r2SCAN meta-GGA run on ZB gallium arsenide, complex formed by Te at the As position and a missing As atom, q = +2 (remark: such values missed their lab check; one k-point can split like atoms by about 0.3 eV) finished: initial-state As 3d core-level binding-energy shift relative to the perfect crystal, averaged over 2 atoms 3.4 Å from the defect center = 0.32 eV, initial-state As 3d core-level binding-energy shift relative to the perfect crystal, averaged over 2 atoms 3.6 Å from the defect center = 0.64 eV, initial-state As 3d core-level binding-energy shift relative to the perfect crystal, averaged over 2 atoms 5.2 Å from the defect center = 0.32 eV, initial-state As 3d core-level shift ΔEB with respect to the perfect crystal for the atom at 5.3 Å from the defect centre = 0.56 eV, initial-state As 3d core-level shift ΔEB with respect to the perfect crystal for the atom at 5.7 Å from the defect centre = 0.47 eV